PBE run on SrPbO3 (space group No. 63) finished: a-axis length = 3.371 Å, b = 11.12 Å, lattice constant c = 8.037 Å, density ρ = 7.556 g/cm3, mean nearest-neighbour distance = 2.283 Å, d_min(Pb–any atom) = 2.193 Å [measured: SrPbO3 (perovskite, Pnma): density = 7.828 g/cm³ (from unit-cell volume)]
PBE run on WMo3N4 (space group P-6m2), -3% biaxial strain in the (0001) plane finished: volume per atom = 9.7 Å³ per atom
PBEsol run on fluorite-type TiH2, +1.2% uniaxial deformation along [111] (remark: without LO-TO splitting) finished: ω_max(Γ) = 1329 cm^-1
PET-OMat-S (machine-learned potential) run on Y2Sc4GaN7 (space group No. 160) finished: G_Hill = 96.34 GPa, Hill Young's modulus E_H = 245.3 GPa, stiffness matrix element C11 = 340.9 GPa, stiffness matrix element C12 = 118.8 GPa, stiffness matrix element C13 = 82.84 GPa, stiffness matrix element C33 = 370.2 GPa